At the LDA level, an antiparallel bilayer of boron phosphide on WS2 in AbA Cb stacking (stacking order: bottom → top, anions: uppercase, in-plane lattices: strained to match) (remark: not checked against measurements) shows an energy relative to AbA Ba stacking of -29.40 meV per unit cell, an interlayer spacing between the facing atomic planes of 3.194 Å, an electrostatic potential step (vacuum above minus below) of 248.0 mV, an interlayer shear mode of rigid layers of 30.9 cm-1 and an interlayer breathing mode of rigid layers of 56.7 cm-1.
According to rev-vdW-DF2, an antiparallel bilayer of boron phosphide on MoS2 in AbA Cb stacking (stacking order: bottom → top, anions: uppercase, in-plane lattices: strained to match) (remark: not checked against measurements; sensitive to the choice of valence shells) has an energy relative to AbA Ba stacking of -28.56 meV per unit cell and an interlayer spacing between the facing atomic planes of 3.258 Å.